DFT results

[r2SCAN] Ag₆AsF₁₂ [R3̄]: Ag 4d electron count per atom (filled states) = 9.8, normalized first moment of the occupied Ag 4d projected density of states about EF = -1.49 eV, As 4s electron count per atom (filled states) = 0.6, normalized first moment of the occupied As 4s projected density of states about EF = -12.35 eV, As 4p electron count per atom (filled states) = 0.9, normalized first moment of the occupied As 4p projected density of states about EF = -8.57 eV
[r2SCAN] CoInLa₃ [P1]: In 5s electron count per atom (filled states) = 1.2, normalized first moment of the occupied In 5s projected density of states about EF = -5.59 eV, In 5p electron count per atom (filled states) = 2.2, normalized first moment of the occupied In 5p projected density of states about EF = -1.55 eV
[r2SCAN] CsNb6S8 [P-3]: Cs 5p electron count per atom (filled states) = 5.9, normalized first moment of the occupied Cs 5p projected density of states about EF = -9.74 eV, Nb 4d electron count per atom (filled states) = 4.2, normalized first moment of the occupied Nb 4d projected density of states about EF = -3.05 eV, S 3p electron count per atom (filled states) = 4.5, normalized first moment of the occupied S 3p projected density of states about EF = -4.60 eV
[r2SCAN+rVV10] Br₈K₃SnTl₃ [R3̄m]: K 3p electron count per atom (filled states) = 6.0, occupied K 3p band center relative to the valence band maximum = -12.66 eV, Tl 6s electron count per atom (filled states) = 2.0, occupied Tl 6s band center relative to the valence band maximum = -3.74 eV, Tl 6p electron count per atom (filled states) = 0.8, Sn 5s electron count per atom (filled states) = 2.0
[r2SCAN] BaSrMo2O8 [I-4m2]: Ba 5p electron count per atom (filled states) = 5.9, occupied Ba 5p band center relative to the valence band maximum = -9.14 eV, Mo 4d electron count per atom (filled states) = 3.4, occupied Mo 4d band center relative to the valence band maximum = -3.12 eV, O 2p electron count per atom (filled states) = 4.9, occupied O 2p band center relative to the valence band maximum = -1.43 eV
[r2SCAN] Sn₂Ti₈W [Immm]: Ti 3d electron count per atom (filled states) = 2.9, normalized first moment of the occupied Ti 3d projected density of states about EF = -1.38 eV, W 5d electron count per atom (filled states) = 5.2, normalized first moment of the occupied W 5d projected density of states about EF = -2.03 eV, Sn 5s electron count per atom (filled states) = 1.4, normalized first moment of the occupied Sn 5s projected density of states about EF = -8.29 eV
[r2SCAN+rVV10] K3Sc3NpTe8 [R-3m]: K 3p electron count per atom (filled states) = 6.0, occupied K 3p band center relative to the valence band maximum = -14.03 eV, Sc 3d electron count per atom (filled states) = 1.6, Np 6d electron count per atom (filled states) = 2.4, Np 5f electron count per atom (filled states) = 4.0, occupied Np 5f band center relative to the valence band maximum = -1.00 eV
[r2SCAN+rVV10] C₂₄H₂₀I₂N₄O₁₀ [P1̄]: C 2p electron count per atom (filled states) = 2.6, occupied C 2p band center relative to the valence band maximum = -5.43 eV, H 1s electron count per atom (filled states) = 0.6, occupied H 1s band center relative to the valence band maximum = -6.89 eV, O 2p electron count per atom (filled states) = 4.5, occupied O 2p band center relative to the valence band maximum = -4.41 eV